Calculated properties

rev-vdW-DF2 run on amorphous SiO2 with 4.1 OH per nm², band of the O-C stretch of CH3 bonded to O (mixed with the Si-O stretch of O bonded to Hf and Si; 2 modes per cell) at the reacting site after the step O-H* + O-Hf(OMe)3* → (O)2Hf(OMe)2* + MeOH (earlier: Hf(OMe)4 monomer binds at O-H and loses OMe as MeOH), 1.5 nm² cell (remark: such values missed their lab check in r2SCAN+rVV10; one small patch, and a learned potential made the glass; the product may have lower forms) finished: harmonic wavenumber (intensity-weighted mean) = 1074 cm-1